First-principles data

According to r2SCAN+rVV10, a single Au adatom on Co(0001) under 3% of biaxial tension (remark: this method missed its lab check on metal adatoms) has an adsorption energy relative to the free atom (negative = bound) of -3.625 eV.

At the rev-vdW-DF2 level, the reaction Ru(cymene)(chd)* → Ru(cyclo[CH2CHCHCHCHCH])(cymene)* + H* on Ru(0001) precovered with 5.0 O per nm² (1.59 nm² cell, chd: 1,3-cyclohexadiene, cymene: p-cymene) shows a stretched C-H bond length in the TS geometry (bond breaking) of 1.60 Å, a rigid-slab imaginary frequency at the first-order saddle point, given as a positive number of 912 cm⁻¹, a net Bader charge of the adsorbate at the transition state of 0.21 e and a zero-point energy correction to the forward activation energy of -0.18 eV.

According to DD-PBE0 on HSE06 geometries, a Se–N defect pair (Se_As–N_As) in GaAs (charge 0, spin 1/2, about Cs symmetry, nucleus: Ga with 1 N at 2.07 Å and 3 As at 2.49 to 2.50 Å, 3.29 Å from the atom with the most spin) (remark: this charge is never the stable one; the cell is far too small for this state) has a site spin magnetisation (Voronoi-cell integration) of 0.028 electrons.

At the DFT (PBEsol) level, anatase-phase TiO2 in which 2 Y and 1 Mo replace Ti atoms in a cell of 16 formula units (lowest arrangement found, stress-free, space group P1, the ideal anatase cell's axes a ≤ b, single domain at 0 K and fixed strain) (remark: the same calculation in r2SCAN+rVV10 missed its lab check; the cell is polar, so this may be a frozen ferroelectric's response) shows a lowest principal static dielectric constant of 23.4, a second-largest eigenvalue of the total (electronic + ionic) dielectric tensor of 47.2 and a largest principal component of the total (electronic + ionic) static dielectric tensor of 50.8.